Simulation summary

formula & symmetry & method & result & measured \\
\hline
Pt2CaO4 & P4_2/mmc, #131 & DFT-r2SCAN & ΔHf -1.3 eV atom⁻¹ & - \\
Sc3V2F15 & Amm2 & r2SCAN+U & magnetization M 0.0 μB per atom & - \\
Ca2B6O11 & C2, #5 & DFT-PBE & ΔHf -2.6 eV atom⁻¹ & Ca2B6O11 (phase not stated): formation enthalpy = -1290 kcal/mol (single crystal, 298 K) \\
Rb2PtAs2 & Cmmm & DFT-PBE & density 5.39 g/cm³; ΔE vs. competing phases 72 meV/atom; cohesive energy Ec 3.03 eV atom⁻¹; Fermi-level density of states 0.95 per eV per atom & - \\